First-principles data

Q: What does rev-vdW-DF2//r²SCAN+rVV10 give for the etch step (*Ge)2(*GeH)Ge(OH) + HF(g) → (*Ge)2GeF(OH) + *GeH2 (HF breaking the Ge-Ge dimer bond) on Ge(100)(2×1) with two H atoms per dimer (one on each Ge) (1.28 nm² cell) (remark: r2SCAN+rVV10 missed its lab check on barriers)?
A: The activation barrier (from the adsorbed state) is 1.38 eV, the transition-state energy (relative to the separated reactants) is 0.74 eV and the reverse barrier is 1.29 eV.